First-principles data

r²SCAN predicts that the (1 1 0) facet of La$_5$Ir$_2$ in No. 15 (terminated by a half layer of La, with a half layer of La and Ir beneath) has an outer atoms move out from slab middle (La) of -0.26 Å.

r²SCAN with HSE06 band edges predicts that a B-site vacancy in BaHf(BO$_3$)$_2$ in No. 167 (remark: further charges may be stable) has an emission width at 300 K (electron capture at charge -2) of 0.73 eV.